h-boron nitride, hydrogen in an interstitial position paired with silicon on the boron site, C_3v configuration in the 0 charge state, lattice constants fixed at measured values; RPBE; d(H–Si) at the defect: 1.447 Å
amorphous form of InGaZnO$_4$, O atom (bonded to 2 In and 1 Ga; 3.79 Å from the defect) at an O vacancy holding two H (charge +2; as one H on metal and a hydroxyl; the missing O was bonded to 3 In; nearest metals In at 2.0 Å, In at 2.1 Å, In at 2.3 Å, Zn at 3.1 Å and In at 3.2 Å); r²SCAN (remark: such values missed their lab check; a learned potential made the glass); ¹⁷O quadrupolar coupling constant C_Q: 5.89 MHz; asymmetry η$_Q$ of the quadrupole coupling tensor: 0.36
a-In$_2$O$_3$ + 1 H2O (incorporated molecularly or as 2 OH), at a site beside a void where it rests at charge 0 as two hydroxyls, with O bonded to In at 2.18 Å, In at 2.22 Å, In at 2.27 Å, and O bonded to In at 2.19 Å, In at 2.20 Å, In at 2.35 Å, Fermi level at the conduction band minimum, against water vapour; DD-PBE0 (remark: a learned potential made the glass; not checked against measurements, and a related check on crystals missed; without dispersion; one site in one model); formation energy of the defect in the 0 charge state: -0.70 eV
fluorinated monoclinic HfO$_2$($\bar{1}$11) surface (18.3 F/nm²), O atom (bonded to C, and to Hf of the surface) of intact adsorbed Mo(CO)6, adsorbed at an areal density of 0.76/nm²; r2SCAN+rVV10 (remark: the surface is metastable, as it has a lower form; a bond of the surface opens); oxygen–carbon bond length: 1.16 Å; O(adsorbate)-Hf(surface) bond distance: 2.44 Å; Δz above the uppermost heavy atom of the adsorbate-free surface: 0.2 Å